Task: estimate the harmonic transition-state theory on rev-vdW-DF2 result for the reaction Ir(CH2CHCH2)(CO)3* → Ir(CO)3* + CH2CHCH2* on Ir(111) precovered with 5.6 NH per nm² (1.61 nm² cell) (remark: this method missed its lab check on clean surfaces' barriers; the layer has a lower arrangement that the search missed; the barrier may be far too high, as the path may not begin at the reactant's lowest pose; the layer rearranges into a higher form than its reference, and a lower one may exist; the search may have missed a lower arrangement of the layer; the barrier may be far too high, as the top wasn't joined to the reactant; no saddle, as the path falls straight to the products; may be too fast, as any rise to the separated fragments isn't counted).
Answer: log10 of the reactive sticking coefficient at 300 °C, neglecting site blocking by the layer 0.0

Q: What does harmonic transition-state theory on r²SCAN+rVV10//rev-vdW-DF2 give for HCOOH(ads) → HCOO(ads) + H(ads) on MeCp-covered Rh(211) (1.7 MeCp/nm²) (periodic surface cell of 1.78 square nanometres) (remark: the same calculation in rev-vdW-DF2 missed its lab check on clean surfaces' barriers; the layer has a lower arrangement that the search missed; any barrier to entering the layer is left out; the slab's lower magnetic state isn't used)?
A: The log10 of the reactive sticking coefficient at 300 °C, neglecting site blocking by the layer is 0.0.

Q: What does harmonic transition-state theory on RPBE//rev-vdW-DF2 give for the reaction Mo(PhEt)2* → Mo(cyclo[C(CHCH3)CHCHCHCHCH])(PhEt)* + H* on Mo(321) precovered with 0.6 PhEt per nm² (1.67 nm² cell, PhEt: ethylbenzene) (remark: any barrier to entering the layer is left out; may be too fast, as any rise to the separated fragments isn't counted)?
A: The log10 of the reactive sticking coefficient at 300 °C, neglecting site blocking by the layer is 0.0.

Q: What does harmonic transition-state theory on RPBE//rev-vdW-DF2 give for the reaction Ru(hfac)2(CO)2* → Ru(hfac)2(CO)* + CO* on Ru(0001) precovered with 3.8 CO per nm² (1.59 nm² cell, hfac: hexafluoroacetylacetonate) (remark: any barrier to entering the layer is left out; may be too fast, as any rise to the separated fragments isn't counted)?
A: The log10 of the reactive sticking coefficient at 300 °C, neglecting site blocking by the layer is -22.8.